Relaxed structures from a DFT study of C on N's site next to Ti on Al's site in AlN (P63mc)

They can include metastable forms, forms that only their symmetry keeps from distorting, and reference structures, such as a clean host or a free molecule. Many lattices were held, and may come from another functional. Learned potentials proposed many of the starting structures, and made any amorphous part.

A supercell with the defect (79 Al, 1 C, 79 N and 1 Ti atoms, charge -1, net moment 1 μB), relaxed in HSE06:
160
Lattice="-12.4285 0 0 6.2142 -5.3817 9.9579 -1.5536 13.4542 0" pbc="T T T"
Al -9.29 1.785 0.001
Al -6.217 1.801 0.006
Al -3.135 1.813 0.027
Al -4.672 4.498 0
Al -1.563 4.504 -0.001
Al -3.116 7.179 -0.001
Al -4.669 9.849 0.003
Al -1.548 9.85 0.002
Al -3.107 12.518 0.025
Al -6.199 12.568 -0.001
N -10.874 -0.908 1.9
N -7.767 -0.897 1.899
N -4.661 -0.896 1.906
N -1.558 -0.94 1.938
N -9.322 1.791 1.903
N -6.225 1.798 1.908
N -3.144 1.81 1.94
N -10.875 4.489 1.901
N -7.773 4.483 1.897
N -4.671 4.492 1.905
N -1.561 4.491 1.905
N -9.318 7.177 1.899
N -6.219 7.173 1.898
N -3.111 7.173 1.902
N 0 7.17 1.896
N -10.871 9.859 1.9
N -7.765 9.866 1.898
N -4.666 9.851 1.906
N -1.55 9.853 1.903
N 0.001 1.794 2.014
Al -10.884 0.889 2.495
Al -7.773 0.897 2.491
Al -4.673 0.9 2.499
Al -1.565 0.889 2.454
Al -9.328 3.584 2.487
Al -6.219 3.589 2.492
Al -3.113 3.594 2.498
Al -0.008 3.586 2.495
Al -10.875 6.279 2.487
Al -7.77 6.274 2.485
Al -4.663 6.281 2.49
Al -1.554 6.279 2.491
Al -9.316 8.97 2.49
Al -6.218 8.964 2.492
Al -3.106 8.966 2.49
Al 0.003 8.963 2.487
Al -4.666 11.648 2.495
Al -10.875 11.658 2.482
Al -7.767 11.662 2.486
Al -1.551 11.651 2.497
N -9.321 -1.795 4.378
N -6.216 -1.793 4.388
N -3.114 -1.801 4.392
N 0.006 -1.8 4.398
N -7.769 0.9 4.39
N -4.671 0.898 4.398
N -1.567 0.889 4.387
N 1.565 0.888 4.403
N -9.323 3.588 4.39
N -6.216 3.589 4.393
N -3.107 3.598 4.4
N -0.001 3.605 4.404
N -7.766 6.273 4.379
N -4.659 6.28 4.389
N -1.551 6.286 4.393
N 1.554 6.281 4.384
N -9.314 8.971 4.388
N -6.214 8.965 4.391
N -3.103 8.967 4.388
N 0.002 8.966 4.383
Al -0.006 1.791 4.946
Al -7.774 -0.896 4.972
Al -4.659 -0.895 4.975
Al -1.555 -0.899 4.969
Al 1.558 -0.901 4.984
Al -9.323 1.793 4.982
Al -6.218 1.794 4.983
Al -3.107 1.793 4.968
Al -7.771 4.484 4.981
Al -4.662 4.486 4.982
Al -1.552 4.491 4.984
Al 1.553 4.489 4.983
Al -9.319 7.172 4.972
Al -6.217 7.168 4.974
Al -3.106 7.177 4.982
Al 0.006 7.178 4.985
Al -7.763 9.869 4.988
Al -4.656 9.864 4.974
Al -1.548 9.863 4.981
Al 1.554 9.868 4.97
N -6.19 -3.575 6.888
N -3.089 -3.586 6.864
N 0.007 -3.59 6.878
N 3.1 -3.578 6.85
N -7.78 -0.889 6.864
N -4.647 -0.885 6.865
N -1.552 -0.899 6.875
N 1.553 -0.897 6.882
N -6.216 1.793 6.882
N -3.104 1.8 6.873
N -0.002 1.794 6.864
N 3.105 1.798 6.881
N -7.767 4.48 6.879
N -4.66 4.481 6.88
N -1.552 4.491 6.884
N 1.556 4.486 6.881
N -9.316 7.159 6.852
N -6.212 7.158 6.865
N -3.104 7.174 6.882
N 0.008 7.179 6.885
Al -6.185 8.953 7.449
Al -6.214 -1.761 7.451
Al -3.106 -1.795 7.462
Al 0.001 -1.795 7.466
Al 3.107 -1.798 7.476
Al -7.773 0.899 7.471
Al -4.654 0.903 7.465
Al -1.552 0.898 7.455
Al 1.549 0.899 7.46
Al -6.215 3.587 7.47
Al -3.103 3.59 7.466
Al 0.002 3.586 7.46
Al 3.106 3.59 7.471
Al -7.771 6.279 7.475
Al -4.658 6.275 7.473
Al -1.545 6.284 7.475
Al 1.565 6.283 7.482
Al -3.097 8.971 7.471
Al 0.014 8.977 7.481
Al 3.1 8.964 7.473
N -4.52 -4.555 9.317
N -6.202 -1.632 9.319
N -1.53 -4.485 9.368
N 1.521 -4.474 9.376
C 4.606 -4.518 9.394
N -3.108 -1.793 9.367
N -0.007 -1.787 9.37
N 3.084 -1.76 9.374
N -4.64 0.928 9.364
N -1.554 0.897 9.362
N 1.544 0.908 9.365
N 4.647 0.92 9.369
N -6.207 3.579 9.369
N -3.096 3.592 9.367
N -0.006 3.578 9.364
N 3.104 3.584 9.372
N -7.751 6.24 9.372
N 1.54 6.237 9.377
N -4.642 6.255 9.37
N -1.545 6.283 9.373
Ti -6.208 -3.587 9.874
Al -4.65 -0.86 9.957
Al -1.558 -0.896 9.953
Al -6.213 1.788 9.952
Al -3.096 1.805 9.955
Al -0.006 1.793 9.954
Al -4.653 4.473 9.956
Al -1.547 4.491 9.953
Al -6.201 7.156 9.954
Al -3.102 7.176 9.954
